cubic Mg₂Si (magnesium silicide) (Fm3̄m) by SevenNet-0 (machine-learned potential) → polycrystalline shear modulus in the Voigt-Reuss-Hill approximation 21.72 GPa, VRH Young's modulus 57.46 GPa, elastic stiffness constant C11 80.30 GPa, elastic stiffness constant C12 40.73 GPa, elastic stiffness constant C44 23.12 GPa, Hill-averaged Poisson ratio 0.322 [experiment: shear modulus 47.6 GPa (Voigt average from measured stiffnesses), Young's modulus 120 GPa (antifluorite), C11 121 GPa (single crystal, 298 K, adiabatic), C12 22 GPa (single crystal, 298 K, adiabatic), C44 46.4 GPa (single crystal, 298 K, adiabatic), Poisson's ratio 0.18]